We ran HSE06 on ordered Cs0.75Rb0.25Se3 in P1, triclinic and found that its mass per unit volume is 3.988 g/cm³, its mean distance to the closest neighbouring atom is 2.668 angstrom, its a-axis lattice constant is 4.983 angstrom, its lattice constant b is 10.19 angstrom, its c-axis length is 11.82 angstrom and its average bond length from Cs to its 11 closest atoms is 3.943 angstrom.
We ran r²SCAN on La3LuNi4Sn2 in Amm2, orthorhombic and found that its mass per unit volume is 8.200 g/cm³, its mean distance to the closest neighbouring atom is 2.706 angstrom, its a-axis lattice constant is 3.785 angstrom, its lattice constant b is 10.53 angstrom, its c-axis length is 10.81 angstrom and its average bond length from La to its 6 closest atoms is 2.980 angstrom.
When Fe6PdPt in P4/mmm is calculated with PBEsol, the mass per unit volume is 10.68 g/cm³, the mean distance to the closest neighbouring atom is 2.585 angstrom, the average bond length from Pt to its 12 closest atoms is 2.599 angstrom and the average bond length from Pd to its 12 closest atoms is 2.594 angstrom.
We ran r²SCAN on V12Al3Sn in Fm-3 and found that its mass per unit volume is 5.986 g/cm³, its mean distance to the closest neighbouring atom is 2.470 angstrom, its a-axis lattice constant is 9.654 angstrom, its average bond length from Sn to its 12 closest atoms is 2.789 angstrom and its average bond length from Al to its 12 closest atoms is 2.670 angstrom.
We ran r²SCAN on Ba2SnPb3Te6 in Cm, monoclinic and found that its mass per unit volume is 6.575 g/cm³, its mean distance to the closest neighbouring atom is 3.300 angstrom, its a-axis lattice constant is 24.64 angstrom, its lattice constant b is 4.726 angstrom, its c-axis length is 8.188 angstrom and its β angle of the conventional unit cell is 109.4 deg.
We ran r²SCAN on VIn2Ga2 in Fmmm and found that its mass per unit volume is 6.328 g/cm³, its mean distance to the closest neighbouring atom is 2.600 angstrom, its a-axis lattice constant is 6.102 angstrom, its lattice constant b is 8.044 angstrom, its c-axis length is 8.982 angstrom and its average bond length from Ga to its 2 closest atoms is 2.524 angstrom.
When V2FeNi3Zn6 in I4mm, tetragonal is calculated with r²SCAN (remark: doubtful), the mass per unit volume is 7.969 g/cm³, the mean distance to the closest neighbouring atom is 2.544 angstrom, the a-axis lattice constant is 3.708 angstrom, the c-axis length is 22.00 angstrom, the average bond length from Ni to its 12 closest atoms is 2.559 angstrom and the average bond length from Fe to its 12 closest atoms is 2.603 angstrom.
We ran HSE06+D3 on Si3GeS4Se4 in P1, triclinic and found that its mass per unit volume is 3.121 g/cm³, its mean distance to the closest neighbouring atom is 2.184 angstrom, its a-axis lattice constant is 6.228 angstrom, its lattice constant b is 6.792 angstrom, its c-axis length is 7.902 angstrom and its average bond length from Si to its 4 closest atoms is 2.202 angstrom.
We ran HSE06 on CsRb3Ca2H8 in Amm2 and found that its mass per unit volume is 2.579 g/cm³, its mean distance to the closest neighbouring atom is 2.480 angstrom, its a-axis lattice constant is 6.404 angstrom, its lattice constant b is 6.403 angstrom, its c-axis length is 15.00 angstrom and its average bond length from Cs to its 9 closest atoms is 3.189 angstrom.
When InGa5Al2N4P4 in P1, triclinic is calculated with r²SCAN, the mass per unit volume is 4.573 g/cm³, the mean distance to the closest neighbouring atom is 2.083 angstrom, the a-axis lattice constant is 6.809 angstrom, the lattice constant b is 6.832 angstrom, the c-axis length is 7.064 angstrom and the nearest-neighbor distance averaged over In atoms is 2.153 angstrom.
When LaFeCoAsN in Cmc21, orthorhombic is calculated with PBEsol, the mass per unit volume is 8.139 g/cm³, the mean distance to the closest neighbouring atom is 2.065 angstrom, the a-axis lattice constant is 3.793 angstrom, the lattice constant b is 10.79 angstrom, the c-axis length is 6.834 angstrom and the nearest-neighbor distance averaged over Co atoms is 1.805 angstrom.
We ran r²SCAN on ScMnGe in Pnma, orthorhombic (remark: not the ground state) and found that its mass per unit volume is 5.422 g/cm³, its mean distance to the closest neighbouring atom is 2.654 angstrom, its a-axis lattice constant is 6.818 angstrom, its lattice constant b is 3.902 angstrom, its c-axis length is 7.945 angstrom and its average bond length from Ge to its 9 closest atoms is 2.732 angstrom.